DFT results

According to r²SCAN, intermetallic SrCa$_3$Ga$_2$ (Pmc2$_1$, no. 26) has an energy width ΔE of the hyperbolic window of 0.00 eV and an absorptive part ε$_2$ of the interband dielectric function averaged from 800 to 2500 nm of 23.

According to r²SCAN, Zr4Ru3Cu (Pmmm) has an energy width ΔE of the hyperbolic window of 0.00 eV and an absorptive part ε$_2$ of the interband dielectric function averaged from 800 to 2500 nm of 34.

According to r²SCAN, CeNi9Si2 (I41/amd) has an energy width ΔE of the hyperbolic window of 0.00 eV and an absorptive part ε$_2$ of the interband dielectric function averaged from 800 to 2500 nm of 65.

At the r²SCAN level, intermetallic Mg$_3$HfRh$_4$ (R$\bar{3}$m, no. 166) shows an energy width ΔE of the hyperbolic window of 0.00 eV and an absorptive part ε$_2$ of the interband dielectric function averaged from 800 to 2500 nm of 27.